First-principles data

crystal	space group	system	functional	density of states within about 0.4 eV of the Fermi level [states/eV per atom]
Mo1 S8 Sn3	R$\bar{3}$m	substitutional Br on the S site (next to 3 Sn), 12.5% Br substitution	PW91	0.354